Calculated properties

Within optB88-vdW, intermetallic Pt$_{5}$Pd$_{3}$ [R$\bar{3}$m] is found to have a volume of 15.6 Å³/atom.
Within r2SCAN+SOC, WPt2Cu [P4/mmm] (+1.5% biaxial strain in the (100) plane) is found to have a volume of 14.6 Å³/atom.
ZnGeSb [P$\bar{3}$m1] was studied in PET-OMAD-S (machine-learned potential), where its volume equals 26.0 Å³/atom.
intermetallic TaMoRuPt [Pmmm] was studied in LDA, where its volume equals 14.8 Å³/atom.